formula & space group & functional & D(E) averaged from about 0.2 eV below to about 0.2 eV above E_F [states/eV per atom] \\
\hline
NiRu2Sc3 & P4/mmm & HSE06 & 0.306 \\
Ag4CuAl5 & P-6m2 & vdW-DF-C09 & 0.234 \\